Q: What does rev-vdW-DF2//r2SCAN+rVV10 give for MoCl5 adsorbed on a full inhibitor layer of (dimethylamino)trimethylsilane (bound by SiMe3(NMe2) + H* → SiC3H9* + C2H7N; 2.8 per nm²) on amorphous SiO2 with 4.1 OH/nm² (A = 1.45 nm² per cell) (remark: not checked against measurements; one patch of a glass that a learned potential made; the slab has a lower form)?
A: The energy of molecular adsorption, with negative values meaning bound is -0.51 eV.

Task: estimate the r2SCAN+rVV10 result for tetrakis(dimethylamido)hafnium adsorbed on a full inhibitor layer of 1-hexyne (bound by BuCCH → C6H9* + ½ H2; 5.4 per nm²) on bare W(110) (1.48 nm² cell) (remark: not checked against measurements).
Answer: energy of molecular adsorption, with negative values meaning bound -0.66 eV

Task: estimate the r2SCAN+rVV10 result for MoO2Cl2 adsorbed on a full inhibitor layer of trichloro(propyl)silane (bound by Si(nPr)Cl3 → SiC3H7* + 3 Cl*; 2.0 per nm²), less one molecule per cell, on bare Mo(110) slab (A = 1.54 nm² per cell) (remark: not checked against measurements; the inhibitors move aside, over an unknown barrier; the reference layer relaxed to a lower form).
Answer: energy of molecular adsorption, with negative values meaning bound -4.25 eV

Task: estimate the rev-vdW-DF2//r2SCAN+rVV10 result for MoF6 adsorbed on a full inhibitor layer of butanal (bound by butanal → C4H7O* + ½ H2; 5.6 per nm²) on clean TiN(100) surface (A = 1.78 nm² per cell) (remark: not checked against measurements; it binds more strongly between the inhibitors; the adsorbed precursor is ionized, so this holds only at about one per cell).
Answer: energy of molecular adsorption, with negative values meaning bound -1.09 eV

Q: What does optB88-vdW//r2SCAN+rVV10 give for tetrakis(tert-butoxo)hafnium adsorbed on a full inhibitor layer of acetylacetone (enol) (bound by Hacac + NH2* → C5H7O2* + NH3; 3.4 per nm²) on NH2/NH-terminated amorphous Si3N4 (4.3 NH2/nm², 4.3 NH/nm²) (A = 1.16 nm² per cell) (remark: not checked against measurements; crowded by its periodic images; one patch of a glass that a learned potential made; the slab has a lower form)?
A: The energy of molecular adsorption, with negative values meaning bound is -1.40 eV.

Task: estimate the optB88-vdW//r2SCAN+rVV10 result for diethyl sulfide adsorbed on bare Ru(0001) (1.01 nm² cell) (remark: not checked against measurements).
Answer: energy of molecular adsorption, with negative values meaning bound -2.05 eV

Task: estimate the r2SCAN+rVV10 result for MoCl5 adsorbed on a full inhibitor layer of HCOOH (bound by HCOOH + OH* → CHO2* + H2O; 4.5 per nm²) on amorphous Al2O3 with 7.2 OH per nm² (1.11 nm² cell) (remark: not checked against measurements; one patch of a glass that a learned potential made; the slab has a lower form).
Answer: energy of molecular adsorption, with negative values meaning bound -1.36 eV

Task: estimate the rev-vdW-DF2//r2SCAN+rVV10 result for dichlorobis(cyclopentadienyl)hafnium adsorbed on a full inhibitor layer of acetic acid (bound by AcOH + OH* → C2H3O2* + H2O; 6.7 per nm²), less one molecule per cell, on amorphous HfO2 with 6.7 OH per nm² (1.19 nm² cell) (remark: not checked against measurements; a better pose may have been missed; one patch of a glass that a learned potential made).
Answer: energy of molecular adsorption, with negative values meaning bound -0.68 eV